Computed values

At the r2SCAN+rVV10 level, HgMgSe2 (I-42d) shows a degree of elongation of the equilibrium particle shape of 1.07, an equilibrium morphology flatness of 1, a Wulff area fraction of the main facet family of 61 %, a weighted surface energy of the Wulff shape of 0.46 J m-2, a formation energy E_f of 5 nm NPs of -0.725 eV atom⁻¹ and an equilibrium crystal shape (ECS) sphericity Ψ of 0.924.